| Formula | Symmetry | System | Theory | Remark | Result |
|---|---|---|---|---|---|
| TaN (tantalum nitride) | P$\bar{6}$m2, #187 | Bi-on-N substitution ($\mathrm{Bi_{N}}$) | RPBE on r2SCAN geometries | not checked against measurements | defect formation energy of dissolved Bi, chemical potentials set by bulk Bi and N$_2$ 12.89 eV |
| an extra Rh atom in amorphous AlN | - | charge -1, Fermi level at mid-gap, mean over cells' lowest sites | r2SCAN+rVV10 on r2SCAN geometries | not checked against measurements; a learned potential made the glass | E$_{sol}$ vs. bulk Rh 1.56 eV; solution energy with a gas-phase Rh atom as reference -4.23 eV |